Simulation summary

NiCoSe4 in P2/m / r²SCAN+rVV10 / unscreened plasma energy of the conduction electrons: 3.76 eV / lowest of the three principal unscreened plasma energies: 2.81 eV / lowest plasmon energy: 21.37 eV / quasi-static Q_LSPR (−ε1/ε2) at 633 nm: 0.02 / αs (opaque sample): 44 % / visible light transmission (VLT) through a 10 nm film: 23 %
Pt9ZnIn2 in P4/mmm / r2SCAN / unscreened plasma energy of the conduction electrons: 4.98 eV / lowest of the three principal unscreened plasma energies: 4.46 eV / lowest plasmon energy: 23.03 eV / αs (opaque sample): 36 % / visible light transmission (VLT) through a 10 nm film: 13 % / width of the hyperbolic region: 0.00 eV
Pt2Zn in I4/mmm / r2SCAN / unscreened plasma energy of the conduction electrons: 7.62 eV / lowest of the three principal unscreened plasma energies: 6.36 eV / lowest plasmon energy: 21.81 eV / quasi-static Q_LSPR (−ε1/ε2) at 633 nm: 0.50 / αs (opaque sample): 31 % / visible light transmission (VLT) through a 10 nm film: 27 %
NdPd3S4 in Pm-3n / r2SCAN / unscreened plasma energy of the conduction electrons: 2.47 eV / lowest plasmon energy: 18.94 eV / αs (opaque sample): 62 % / visible light transmission (VLT) through a 10 nm film: 36 % / interband ε2 averaged over 800–2500 nm: 7.5